First-principles data

AK13 run on Al3GaP2Sb2 in C2 finished: hole mass (harmonic mean over directions) = 0.370 m_e
PBEsol run on ZrSiC2 in P63mc finished: hole mass (harmonic mean over directions) = 0.203 m_e, shear modulus (Hill average) = 44.94 GPa, Young's modulus (Hill average) = 123.7 GPa, elastic constant C11 = 276.8 GPa, elastic constant C12 = 93.79 GPa
r2SCAN+D3(BJ)-ATM run on Rb4K4SeS3 in Pm finished: hole mass (harmonic mean over directions) = 1.726 m_e, energy of mixing from RbKS and RbKSe in the Pnma structure = 1.926 meV/atom
EV93 run on Ba2SrCl6 in P-62m finished: hole mass (harmonic mean over directions) = 1.466 m_e
PBEsol run on SrIn2SnO6 in R3 (remark: doubtful) finished: hole mass (harmonic mean over directions) = 3.601 m_e
HSE06 run on CsAlH4 in F-43m (remark: doubtful) finished: hole mass (harmonic mean over directions) = 1.676 m_e
TM run on Ba6Se3Te2S in C2/m finished: hole mass (harmonic mean over directions) = 0.498 m_e, energy of mixing from Ba2SeTe and Ba2SeS in the P4/mmm structure = 0.363 meV/atom
r2SCAN run on Ga3Al3B2As8 in R3m finished: hole mass (harmonic mean over directions) = 0.224 m_e
r2SCAN run on LaGaTe2 in Pmc21 finished: hole mass (harmonic mean over directions) = 0.394 m_e, highest zone-centre vibration of the computed cell = 184.0 cm⁻¹
HSE06 run on LiAg2Ga3O6 in C2/m finished: hole mass (harmonic mean over directions) = 1.310 m_e, shear modulus (Hill average) = 43.49 GPa, Young's modulus (Hill average) = 118.6 GPa, highest zone-centre vibration of the computed cell = 694.8 cm⁻¹, Poisson's ratio (Hill average) = 0.364, longitudinal speed of sound in a polycrystal = 5.694 km/s
TM run on MgZrIrTl in F-43m finished: hole mass (harmonic mean over directions) = 0.507 m_e
r2SCAN run on CuFe2IO6 in R3 (remark: doubtful: two programs disagree under PBEsol) finished: hole mass (harmonic mean over directions) = 5.977 m_e